Simulation summary

iron(II) iodide (space group No. 12), double counting: following, kelvin: 600; PBEsol+DMFT at 600 K, paramagnetic; paramagnetic DFT+DMFT gap 2.6 eV; maximum persistent local moment μ_loc (one Cartesian component, paramagnetic DMFT) 3.9 μ_B; maximum DMFT instantaneous local moment √⟨m_z²⟩ 3.89 μ_B
AsCaCu (space group No. 194); DFT (PBE); mean atomic volume 20.3 Å3/atom
alpha-lithium amide; DFT (r2SCAN); ΔEf -0.56 eV atom⁻¹ [expt.: formation enthalpy = -43.5 kcal/mol, or -0.4716 eV/atom (298 K)]
NaS2Tl (space group No. 140); DFT (r2SCAN); volumetric mass density 5.20 g/cm^3; ΔE vs. competing phases 44 meV per atom; crystal binding energy relative to isolated atoms 2.92 eV atom⁻¹
Cu2La2O5 (space group No. 15); r2SCAN linear response; linear-response magnon bandwidth W 414 meV; Weiss constant θ from linear-response Jij -286 K; spin-wave speed c from linear-response exchange parameters 166.7 km/s; mean-field T_N from linear-response exchange constants 434 K
O6SbTlW (space group No. 46); DFT (r2SCAN); net magnetic moment μ 0.00 μB/atom
monoclinic lutetium nickelate; r2SCAN+U; volumetric mass density 9.10 g/cm^3; ΔE vs. competing phases -11 meV per atom
CoN2NiSr2 (space group No. 136); DFT (r2SCAN); mean atomic volume 16.7 Å3/atom
Cl6Rb2W (space group No. 139); HSEsol; calculated E_gap 1.19 eV
lithium iron phosphate (space group No. 63), element: Fe; r2SCAN+U+V; mean Hubbard parameter U from r2SCAN linear-response calculations 6.77 eV; mean extended Hubbard parameter V for metal–ligand pairs (r2SCAN, linear response) 0.99 eV
F9Li7V (space group No. 8); DFT (PBEsol); frontier d-band width W 2.17 eV; t_max (frontier d bands) 0.549 eV; frontier d-level spread 0.15 eV
lithium orthoniobate (space group No. 215); DFT (r2SCAN); volumetric mass density 3.26 g/cm^3; ΔE vs. competing phases 49 meV per atom; crystal binding energy relative to isolated atoms 5.39 eV atom⁻¹
LaLi4N3Ni2 (space group No. 166); DFT (r2SCAN); volumetric mass density 4.40 g/cm^3; ΔE vs. competing phases 17 meV per atom; crystal binding energy relative to isolated atoms 4.00 eV atom⁻¹
Ir3La2Si2 (space group No. 63); DFT (PBE); shear modulus 41 GPa; Young's modulus 113 GPa
FeMnO2 (space group No. 12), gap: own, wavelength: 589, thickness: 500; r2SCAN+U with independent particles and r2SCAN+U's gap, where absorption reaches 1 per μm (remark: by direct transitions alone, 1.46 eV above the indirect gap); optical absorption edge taken at α = 1 μm⁻¹ 3.10 eV
gamma-dicalcium silicate (space group No. 62); DD-r2SCANH; calculated E_gap 7.87 eV
LaSe2Tl (space group No. 227); r2SCAN+rVV10; volumetric mass density 6.60 g/cm^3; ΔE vs. competing phases 10 meV per atom; crystal binding energy relative to isolated atoms 4.63 eV atom⁻¹
W4Re3B3 (space group P63mc), no spin; DFT (r2SCAN); mean atomic volume 12.4 Å3/atom
technetium tetrachloride (space group No. 65); r2SCAN+rVV10; net magnetic moment μ 0.00 μB/atom
F6PdZn (space group No. 148); hybrid DFT (HSE06); calculated E_gap 3.87 eV
glaserite-type NaO8Rb3Ru2; DFT (r2SCAN); largest local moment 0.78 μ_B; magnetic polarization J 0.00 T; energetic preference for ferromagnetism over the lowest-lying alternative ordering -5 meV per magnetic atom
CsCo2S4 (space group I4/m); DFT (r2SCAN); ΔEf -0.56 eV atom⁻¹
Al8Cr (space group No. 148); DFT (r2SCAN); mean atomic volume 15.5 Å3/atom
Br6MgPt (space group No. 34); r2SCAN+rVV10; mean atomic volume 27.1 Å3/atom
FePd3V2 (space group No. 65); DFT (r2SCAN); volumetric mass density 9.30 g/cm^3; ΔE vs. competing phases 40 meV per atom; crystal binding energy relative to isolated atoms 4.61 eV atom⁻¹; Fermi-level density of states 0.72 per eV per atom
Pd2SrZn2 (space group No. 139); r2SCAN+rVV10; calculated E_gap 0.00 eV
TiCoB (space group P-62m); DFT (PBEsol); volumetric mass density 6.53 g/cm^3; Fermi-level density of states 0.33 per eV per atom
chromium dihydride (space group No. 62); DFT (PBEsol); mean atomic volume 5.3 Å3/atom
Bi3Sb (space group No. 36), nonmagnetic calculation; r2SCAN+D4; volumetric mass density 8.98 g/cm^3; Fermi-level density of states 0.135 per eV per atom
MnPbAs (space group P4/nmm); DFT (r2SCAN); largest local moment 3.87 μ_B; magnetic polarization J 0.00 T; absolute spin polarisation at the Fermi level 0.0 %; energetic preference for ferromagnetism over the lowest-lying alternative ordering -133.1 meV per magnetic atom
AsCaFeO5 (space group No. 15); hybrid DFT (HSE06); calculated Eg (direct) 3.43 eV; volumetric mass density 4.26 g/cm^3
LaN (space group Pnma); r2SCAN+rVV10; volumetric mass density 6.85 g/cm^3; crystal binding energy relative to isolated atoms 6.10 eV atom⁻¹ [expt.: LaN (Fm-3m): cohesive energy = 1205 kJ/mol (heats of formation); LaN (cubic, Fm-3m): density = 6.73 g/cm³ (298 K)]